Calculated properties

| compound | method | remark | result |
|---|---|---|---|
| delafossite PtCoO$_2$(0001) grown on ε-GaSe(0001) | r2SCAN+rVV10 | this method failed a lab check: work of separation | interfacial work of separation 1.90 J m⁻² |
| fcc Al(111) grown on hexagonal CdSe(11$\bar{2}$0) | r2SCAN+rVV10 | this method failed a lab check: work of separation | interfacial work of separation 0.55 J m⁻² |
| P4/nmm HfSiS(001) on I-42m Cu2HgSiTe4(103) | r2SCAN+rVV10 | this method failed a lab check: work of separation | interfacial work of separation 0.30 J m⁻² |
| Fd-3m LaRh2(111) on Pm-3m NiAl(111) | r2SCAN+rVV10 | - | interfacial work of separation 3.30 J m⁻²; minimum atom–atom distance between film and substrate 2.30 angstrom; ΔΦ (film relative to the substrate) -1.20 eV |